Simulation summary

When langasite-type NbGa₃Sr₃Si₂O₁₄ (at 300 K) is calculated with r2SCAN, the median mean free path (MFP) of heat-conducting phonons is 12 nm, the median heat-carrier speed is 2.5 km/s and the median relaxation time of heat-carrying phonons is 4.1 ps.

When orthorhombic Bi₂Se₃ (Pnma, no. 62) (at 300 K) is calculated with r2SCAN+rVV10, the median mean free path (MFP) of heat-conducting phonons is 15 nm, the median heat-carrier speed is 1.3 km/s and the median relaxation time of heat-carrying phonons is 11 ps.

We ran r2SCAN on U₂Cs₂O₇ (C2/m, no. 12) (at 300 K) and found that its median mean free path (MFP) of heat-conducting phonons is 2.7 nm, its median heat-carrier speed is 1.9 km/s and its median relaxation time of heat-carrying phonons is 1.3 ps.

When Co (Fm-3m, no. 225) (at 600 K) is calculated with r2SCAN, the median mean free path (MFP) of heat-conducting phonons is 11 nm, the median heat-carrier speed is 2.8 km/s and the median relaxation time of heat-carrying phonons is 3.4 ps.

We ran r2SCAN on RhPdBaO₆ (P312, no. 149) (at 600 K) and found that its median mean free path (MFP) of heat-conducting phonons is 5.6 nm, its median heat-carrier speed is 2.6 km/s and its median relaxation time of heat-carrying phonons is 2.6 ps.

When Li4Be3(PO4)3Br (P-43n) (at 300 K) is calculated with r2SCAN, the median mean free path (MFP) of heat-conducting phonons is 130 nm, the median heat-carrier speed is 3.5 km/s and the median relaxation time of heat-carrying phonons is 24 ps.

When CsCl-type RbCl (at 300 K) is calculated with r2SCAN+rVV10, the median mean free path (MFP) of heat-conducting phonons is 12 nm, the median heat-carrier speed is 2.1 km/s and the median relaxation time of heat-carrying phonons is 5.5 ps.

When Ba₃GaB₃O₉ (R-3, no. 148) (at 300 K) is calculated with r2SCAN, the median mean free path (MFP) of heat-conducting phonons is 53 nm, the median heat-carrier speed is 2.9 km/s and the median relaxation time of heat-carrying phonons is 14 ps.

We ran r2SCAN on alpha-Mg₂C₃ (at 300 K) and found that its median mean free path (MFP) of heat-conducting phonons is 68 nm, its median heat-carrier speed is 4.4 km/s and its median relaxation time of heat-carrying phonons is 13 ps.

We ran r2SCAN+rVV10 on fibrous red P (P-1) (at 300 K) and found that its median mean free path (MFP) of heat-conducting phonons is 37 nm, its median heat-carrier speed is 2.9 km/s and its median relaxation time of heat-carrying phonons is 12 ps.

When Ca₅As₄ (Cmce, no. 64) (at 600 K) is calculated with r2SCAN+rVV10, the median mean free path (MFP) of heat-conducting phonons is 8.4 nm, the median heat-carrier speed is 2.6 km/s and the median relaxation time of heat-carrying phonons is 2.8 ps.

When HgCu₂GeSe₃S (Cm, no. 8) (at 300 K) is calculated with r2SCAN, the median mean free path (MFP) of heat-conducting phonons is 77 nm, the median heat-carrier speed is 1.8 km/s and the median relaxation time of heat-carrying phonons is 40 ps.

When Ir₂EuP₂ (P3₂21, no. 154) (at 600 K) is calculated with r2SCAN, the median mean free path (MFP) of heat-conducting phonons is 26 nm, the median heat-carrier speed is 2.1 km/s and the median relaxation time of heat-carrying phonons is 12 ps.

When YbBaSi₄N₇ (P6₃mc, no. 186) (at 300 K) is calculated with r2SCAN, the median mean free path (MFP) of heat-conducting phonons is 160 nm, the median heat-carrier speed is 3.9 km/s and the median relaxation time of heat-carrying phonons is 31 ps.

We ran r2SCAN+rVV10 on 1T-PtS₂ (at 300 K) and found that its median mean free path (MFP) of heat-conducting phonons is 190 nm, its median heat-carrier speed is 3.1 km/s and its median relaxation time of heat-carrying phonons is 43 ps.

When MoCa₂N₃ (P-1, no. 2) (at 300 K) is calculated with r2SCAN, the median mean free path (MFP) of heat-conducting phonons is 18 nm, the median heat-carrier speed is 3.3 km/s and the median relaxation time of heat-carrying phonons is 4.8 ps.

When UPa₃Cs₄S₁₂ (Im-3m, no. 229) (at 300 K) is calculated with r2SCAN+rVV10, the median mean free path (MFP) of heat-conducting phonons is 15 nm, the median heat-carrier speed is 2.4 km/s and the median relaxation time of heat-carrying phonons is 6.3 ps.

We ran r2SCAN on hexagonal Li2O2 (P63/mmc) (at 300 K) and found that its median mean free path (MFP) of heat-conducting phonons is 6.4 nm, its median heat-carrier speed is 4.4 km/s and its median relaxation time of heat-carrying phonons is 1.3 ps.

We ran r2SCAN+rVV10 on MgInGaTe4 (I-4) (at 300 K) and found that its median mean free path (MFP) of heat-conducting phonons is 69 nm, its median heat-carrier speed is 1.5 km/s and its median relaxation time of heat-carrying phonons is 40 ps.

We ran r2SCAN on RhYTeO₆ (P-31c, no. 163) (at 600 K) and found that its median mean free path (MFP) of heat-conducting phonons is 24 nm, its median heat-carrier speed is 3.1 km/s and its median relaxation time of heat-carrying phonons is 7.1 ps.

We ran r2SCAN on MnGaCr4S8 (F-43m) (at 600 K) and found that its median mean free path (MFP) of heat-conducting phonons is 48 nm, its median heat-carrier speed is 3.1 km/s and its median relaxation time of heat-carrying phonons is 11 ps.

We ran r2SCAN+rVV10 on BaSrMgS3 (Pnma) (at 300 K) and found that its median mean free path (MFP) of heat-conducting phonons is 32 nm, its median heat-carrier speed is 2.4 km/s and its median relaxation time of heat-carrying phonons is 13 ps.

We ran r2SCAN on Al₄Zr₂C₅ (R-3m, no. 166) (at 300 K) and found that its median mean free path (MFP) of heat-conducting phonons is 35 nm, its median heat-carrier speed is 3.9 km/s and its median relaxation time of heat-carrying phonons is 9.7 ps.

When ZnCO₃ (Pnma, no. 62) (at 300 K) is calculated with r2SCAN, the median mean free path (MFP) of heat-conducting phonons is 13 nm, the median heat-carrier speed is 3.0 km/s and the median relaxation time of heat-carrying phonons is 4.1 ps.

We ran r2SCAN on BaZnS₂O₈ (P-3, no. 147) (at 300 K) and found that its median mean free path (MFP) of heat-conducting phonons is 10 nm, its median heat-carrier speed is 2.4 km/s and its median relaxation time of heat-carrying phonons is 3.5 ps.

When MgZrB₂O₆ (R-3, no. 148) (at 300 K) is calculated with r2SCAN, the median mean free path (MFP) of heat-conducting phonons is 32 nm, the median heat-carrier speed is 3.9 km/s and the median relaxation time of heat-carrying phonons is 6.5 ps.

When ZnSr₂SbP (Cmc2₁, no. 36) (at 600 K) is calculated with r2SCAN+rVV10, the median mean free path (MFP) of heat-conducting phonons is 13 nm, the median heat-carrier speed is 2.1 km/s and the median relaxation time of heat-carrying phonons is 5.9 ps.

We ran r2SCAN+rVV10 on SnTe (Pnma, no. 62) (at 300 K) and found that its median mean free path (MFP) of heat-conducting phonons is 9.8 nm, its median heat-carrier speed is 1.2 km/s and its median relaxation time of heat-carrying phonons is 8.6 ps.

When ZnCa₂AsP (Cmc2₁, no. 36) (at 600 K) is calculated with r2SCAN, the median mean free path (MFP) of heat-conducting phonons is 11 nm, the median heat-carrier speed is 2.7 km/s and the median relaxation time of heat-carrying phonons is 3.6 ps.

We ran r2SCAN on ramsdellite TiO₂ (at 300 K) and found that its median mean free path (MFP) of heat-conducting phonons is 24 nm, its median heat-carrier speed is 3.7 km/s and its median relaxation time of heat-carrying phonons is 5.9 ps.

When AgPdO₅P (P-1, no. 2) (at 300 K) is calculated with r2SCAN, the median mean free path (MFP) of heat-conducting phonons is 5.4 nm, the median heat-carrier speed is 2.1 km/s and the median relaxation time of heat-carrying phonons is 2.7 ps.

When RuSi₂ (Cmce, no. 64) (at 300 K) is calculated with r2SCAN, the median mean free path (MFP) of heat-conducting phonons is 65 nm, the median heat-carrier speed is 4.1 km/s and the median relaxation time of heat-carrying phonons is 15 ps.